[r²SCAN+U] barium vanadium oxide BaV₄O₉ in #13, at 300 kelvin: median free path (heat carriers) = 20 nm, median speed (heat carriers) = 2.6 km/s, median lifetime (heat carriers) = 9.3 ps
[DFT (r2SCAN)] Ir-Sn compound IrSn₂ in #225, at 300 kelvin: median free path (heat carriers) = 13 nm, median speed (heat carriers) = 1.7 km/s, median lifetime (heat carriers) = 6.5 ps
[r²SCAN+rVV10] K3VS4 in Pnma, at 300 K: median free path (heat carriers) = 3.2 nm, median speed (heat carriers) = 1.7 km/s, median lifetime (heat carriers) = 2.0 ps
[r²SCAN+U] vanadium oxide VO₂ in #130, at 600 kelvin: median free path (heat carriers) = 25 nm, median speed (heat carriers) = 3.6 km/s, median lifetime (heat carriers) = 5.0 ps
[DFT (r2SCAN)] sodium lithium lead oxide Na₃LiPb₂O₆ in #12, at 300 kelvin: median free path (heat carriers) = 21 nm, median speed (heat carriers) = 2.7 km/s, median lifetime (heat carriers) = 6.7 ps
[DFT (r2SCAN)] novgorodovaite (Ca₂(C₂O₄)Cl₂·2H₂O), at 300 kelvin: median free path (heat carriers) = 18 nm, median speed (heat carriers) = 3.2 km/s, median lifetime (heat carriers) = 4.7 ps
[DFT (r2SCAN)] Mg2Al4Si5O18 in Cccm, at 300 K: median free path (heat carriers) = 80 nm, median speed (heat carriers) = 4.1 km/s, median lifetime (heat carriers) = 17 ps
[r²SCAN+rVV10] BaGdCuSe3 in Cmcm, at 600 K: median free path (heat carriers) = 10 nm, median speed (heat carriers) = 1.8 km/s, median lifetime (heat carriers) = 5.7 ps